Simulation summary

Pt3 Sb1 (space group No. 139); HSE06 with spin-orbit coupling; theoretical band gap: 0.00 eV
Au1 Hg1 Na2 Sb1 Te1 (space group No. 187); r²SCAN+rVV10; volume: 27.0 Å^3/atom
Mg1 Na2 Pb1 (space group No. 63); r2SCAN; density: 3.83 g/cm³; energy relative to the most stable decomposition products: 71 meV/atom; cohesive energy: 1.85 eV per atom; DOS at E_F: 0.11 per eV per atom
Cr5 F30 Hg1 Sc5 (space group No. 38); r²SCAN+U; theoretical direct gap E_g^dir: 0.86 eV
Bi2 F10 K2 Tl1 (space group No. 83), (121) surface; r2SCAN; IP: 6.86 eV
Ca2ScS4 (space group Cmmm); r2SCAN; heat of formation: -2.00 eV per atom
Cr6 Ga4 Pd1 (space group No. 123); PBEsol; magnetization M: 0.02 μB/atom
Pt2 Sb3 V1 (space group No. 167); r²SCAN+rVV10; theoretical band gap: 0.00 eV
B2 F3 O3 Sb1 (space group No. 2); r²SCAN+rVV10; volume: 12.0 Å^3/atom
Co6 Ga1 In3 Rh2 Ti4 (space group No. 166); r2SCAN; density: 8.56 g/cm³; energy relative to the most stable decomposition products: 23 meV/atom; cohesive energy: 4.68 eV per atom; DOS at E_F: 0.33 per eV per atom
Co1 Hf2 Mn1 (space group No. 123); r2SCAN; site magnetic moment (max.): 1.18 μB; saturation magnetization: 0.05 T; abs((N_↑ − N_↓)/(N_↑ + N_↓)) at E_F: 52 %
Al1 Be2 Li1 O4 (space group No. 160); HSE06; theoretical direct gap E_g^dir: 9.04 eV
Bi1 S4 Te1 (space group No. 1); r²SCAN+rVV10; heat of formation: -0.14 eV per atom
Br1 Cl5 Mo2 O2 (space group No. 4); r²SCAN+U+rVV10; density: 3.38 g/cm³; energy relative to the most stable decomposition products: 52 meV/atom
Fe2 Ni1 O4 (space group No. 8); r²SCAN+U; shear modulus μ: 77 GPa; Young's modulus of elasticity: 203 GPa [lab value: Fe2 Ni1 O4 (Fd-3m): Young's modulus 180 GPa; Fe2 Ni1 O4 (trevorite, Fd-3m): shear modulus 71.3 GPa (ultrasonic)]
La3 Nb1 S5 (space group No. 62); r²SCAN+rVV10; magnetization M: 0.00 μB/atom
In2 N2 W1 (space group No. 187); r2SCAN; volume: 15.4 Å^3/atom
Ga1 Hf2 V3 (space group No. 194), double counting: fixed, bands: pbesol, kelvin: 600; PBEsol+DMFT at 600 K with a fixed double counting, paramagnetic; energy gap from paramagnetic DMFT: 0.0 eV; mass enhancement m*/m from DFT+DMFT: 1.30; electronic specific heat coefficient γ per formula unit from dynamical mean-field theory: 31.3 mJ/(mol K²); largest PM-state long-lived site magnetic moment along one axis calculated with DMFT: 0.43 μB; largest instantaneous local magnetic moment along one axis from DMFT: 1.95 μB
Cd3 Cu1 O4 (space group No. 51); r²SCAN+U; volume: 12.4 Å^3/atom
Cl1 Cs1 O4 (space group No. 129); r2SCAN; heat of formation: -0.73 eV per atom [lab value: Cl1 Cs1 O4 (orthorhombic, Pnma): formation enthalpy -103.86 kcal/mol (298 K)]
SrFe4O7 (space group P63/m), couplings: orders-hse06, transition: Néel, kelvin: 300; UppASD on a fit to orders in HSE06; f_max of the magnon dispersion at room temperature: 27.2 THz; magnon linewidth at the top of the spin-wave spectrum (300 K): 1.6 THz; Néel temperature used in the spin-dynamics simulation: 1023 K
N6 Ta3 Y1 (space group No. 14); r2SCAN; heat of formation: -1.43 eV per atom
Ir1 Mg1 Rh2 Y1 Zn1 (space group No. 156); r2SCAN; density: 10.01 g/cm³; energy relative to the most stable decomposition products: 118 meV/atom; cohesive energy: 4.75 eV per atom; DOS at E_F: 0.46 per eV per atom
Mn5Co2Al (space group P4/nmm), (113) surface; r2SCAN; E_surf: 2.16 J/m²
ScMg2Si2 (space group P21/c); r2SCAN; density: 2.51 g/cm³; energy relative to the most stable decomposition products: 78 meV/atom; cohesive energy: 3.75 eV per atom; DOS at E_F: 0.21 per eV per atom
Al4 Fe1 Pd3 (space group No. 229); r2SCAN; magnetization M: 0.22 μB/atom
Bi1 Cd1 Na3 O1 (space group No. 63), (041) surface; r²SCAN+rVV10; work function Φ: 2.49 eV
Ir1 O4 Sr1 (space group No. 2); r2SCAN; site magnetic moment (max.): 0.86 μB; saturation magnetization: 0.00 T; energy of the lowest non-ferromagnetic order relative to the ferromagnetic state: -246.1 meV per magnetic atom
N2 Ti1 Zr5 (space group No. 10); r2SCAN; volume: 17.5 Å^3/atom
Si2 Ti1 W3 (space group No. 153); r2SCAN; heat of formation: -0.34 eV per atom
Ge1 O5 W1 (space group No. 14); the learned potential PET-MAD, at its own relaxed structure and not DFT's; volume after relaxation with a machine learning potential: 10.50 Å^3/atom; MLFF-predicted E_form after MLFF relaxation: -2.033 eV per atom; ML-potential decomposition energy (negative if stable, all structures relaxed with the same potential): 67 meV/atom
B1 Ru1 (space group No. 194); r2SCAN; density: 9.17 g/cm³; cohesive energy: 6.53 eV per atom; DOS at E_F: 0.236 per eV per atom